1. a-Si3N4 with 4.3 NH2 sites/nm² and 4.3 NH sites/nm², band of the antisymmetric N-H stretch of hydrogen-bonded NH2 bonded to Si (one mode per cell) at the reacting site after the step N-H* + HfCl4 → N-HfCl3* + HCl, 1.2 nm² per periodic cell: GGA-PBEsol (remark: not checked against measurements; one small patch, and a learned potential made the glass; the product may have lower forms) IR intensity per cell with the field normal to the surface 6.2 km/mol
2. SiO2(101) (α-cristobalite, 4.9 single silanols/nm²), band of the O-H stretch of OH bonded to Al (2 modes per cell) at the reacting site before the step Al-O-H* + Hf(NMe2)4 → Al-O-Hf(NMe2)3* + HNMe2 (earlier: AlMe3 monomer binds at O-H and loses Me as CH4, then H2O replaces the grafted group's Me with OH, releasing CH4 (twice)), 1.6 nm² per periodic cell: GGA-PBEsol (remark: not checked against measurements) IR intensity per cell with the field normal to the surface 54 km/mol
3. clean Mo(110) surface, band of the rock of NH2 bonded to Mo and N (mixed with the twist of NH2 bonded to Mo and N; bend of NH bonded to two Mo and N; one mode per cell) at the reacting site after the step N2H4 → NHNH2* + H* (N2H4 dissociates at a bond to H), 1.1 nm² per periodic cell: rev-vdW-DF2 (remark: not checked against measurements; the product may have lower forms) IR intensity per cell with the field normal to the surface 0.0 km/mol
4. clean Ir(111) surface, band of the antisymmetric C-H stretch of CH3 bonded to Ir (2 modes per cell) at the reacting site after the step SiMe3* → SiMe2* + Me* (earlier: SiMe3(NMe2) dissociates at its bond to NMe2), 1.0 nm² per periodic cell: GGA-PBEsol (remark: not checked against measurements; the product may have lower forms) IR intensity per cell with the field normal to the surface 0.2 km/mol